orthorhombic C8H16CuN2O5 [Pmmn, No. 59]; r2SCAN+rVV10; carbon 2p occupation number per atom 2.7; mean energy of the filled carbon 2p states measured from the valence band edge -5.88 eV; oxygen 2p occupation number per atom 4.8; mean energy of the filled oxygen 2p states measured from the valence band edge -4.03 eV
tetragonal Ge4Pt3RhY2 [P-4m2, No. 115]; DFT-r2SCAN; yttrium 4d occupation number per atom 2.0; Y 4d-band center vs. EF (occupied states) -2.83 eV; rhodium 4d occupation number per atom 8.4; Rh 4d-band center vs. EF (occupied states) -3.00 eV; platinum 5d occupation number per atom 8.9; Pt 5d-band center vs. EF (occupied states) -4.30 eV
orthorhombic B10CoTh2 [Pbam, No. 55]; DFT-r2SCAN; thorium 6d occupation number per atom 2.2; Th 6d-band center vs. EF (occupied states) -4.54 eV; thorium 5f occupation number per atom 0.7; Th 5f-band center vs. EF (occupied states) -2.54 eV; cobalt 3d occupation number per atom 7.8; Co 3d-band center vs. EF (occupied states) -2.51 eV
Zr2SbAs [R3m]; DFT-r2SCAN; arsenic 4s occupation number per atom 1.5; As 4s-band center vs. EF (occupied states) -12.03 eV; arsenic 4p occupation number per atom 3.7; As 4p-band center vs. EF (occupied states) -4.12 eV
tetragonal Ni15SbTi4 [P4/mmm, No. 123]; DFT-r2SCAN; antimony 5p occupation number per atom 3.6; Sb 5p-band center vs. EF (occupied states) -5.53 eV
rhombohedral K4MnSc3Te8 [R-3m, No. 166]; r2SCAN+rVV10; potassium 3p occupation number per atom 6.0; K 3p-band center vs. EF (occupied states) -14.23 eV; manganese 3d occupation number per atom 5.4; Mn 3d-band center vs. EF (occupied states) -3.39 eV; scandium 3d occupation number per atom 1.6; tellurium 5s occupation number per atom 1.8
PuTc2Ge2C [P4/mmm]; DFT-r2SCAN; plutonium 6d occupation number per atom 2.3; plutonium 5f occupation number per atom 5.5; Pu 5f-band center vs. EF (occupied states) -0.95 eV; technetium 4d occupation number per atom 6.0; Tc 4d-band center vs. EF (occupied states) -2.99 eV; germanium 4s occupation number per atom 1.2
NaPb2NpBr8 [P2/m]; r2SCAN+U; lead 6s occupation number per atom 2.0; mean energy of the filled lead 6s states measured from the valence band edge -7.17 eV; lead 6p occupation number per atom 1.3; neptunium 6d occupation number per atom 1.7; neptunium 5f occupation number per atom 4.2; mean energy of the filled neptunium 5f states measured from the valence band edge -0.42 eV